Calculated properties

At the HSE06 level, Ir substituting for Ge in hexagonal Mn3Ge [P63/mmc] (1 in 6) shows a DOS within ~0.4 eV of EF of 0.445 states/eV per atom, a spin polarization near the Fermi level of -39.40 %, a total spin moment per cell of 71.45 μ_B and a maximum site-projected spin moment of 4.063 μ_B.

At the HSE06 level, a platinum substitutional on copper (Pt_Cu) in VAu₆Cu [Pmmm] (substitution level 1/4) shows a DOS within ~0.4 eV of EF of 0.331 states/eV per atom, a total spin moment per cell of 0.000 μ_B and a maximum site-projected spin moment of 2.628 μ_B.

According to GGA-PBEsol, an erbium substitutional on yttrium (Er_Y) in Y₂NiAs₂ [P6₃/mmc] (substitution level 1/12) has a DOS within ~0.4 eV of EF of 0.460 states/eV per atom, a spin polarization near the Fermi level of -29.83 %, a total spin moment per cell of 2.648 μ_B and a maximum site-projected spin moment of 2.586 μ_B.

At the r²SCAN level, a cadmium substitutional on silver (Cd_Ag) in Ca₄AuAg₂ [R-3m] (substitution level 1/8) shows a DOS within ~0.4 eV of EF of 0.666 states/eV per atom.